HSE06 gives MgSbSe₂Br (C2/m) a volume of 26.9 Å³ per atom. SevenNet-l3i5 (machine-learned potential) gives SrBa₂PbTe₄ (P2/m) a volume of 40.4 Å³ per atom. PBEsol gives V₈CrW₃ (C2/m) a volume of 13.5 Å³ per atom. r2SCAN+D3(BJ) predicts that HfZr2S2Te4 (Cm) has a volume of 28.5 Å³ per atom. r2SCAN predicts that ZnGa₂SeTe₃ (P1) has a volume of 29.0 Å³ per atom. MACE-MPA-0 (machine-learned potential) predicts that CaPdGa₂Ge (I4mm) has a volume of 19.8 Å³ per atom. PET-OMat-S (machine-learned potential) gives NiCu₃Al₆ (P3m1) a volume of 14.5 Å³ per atom. rVV10 predicts that MnAsS₄ (C2/m) has a volume of 19.6 Å³ per atom.